Calculated properties

Within SevenNet-l3i5 (machine-learned potential), VCr3 [Fm-3m, no. 225] is found to have an enthalpy of mixing ΔH_mix with respect to pure Im-3m vanadium and Im-3m chromium of -136.5 meV atom⁻¹.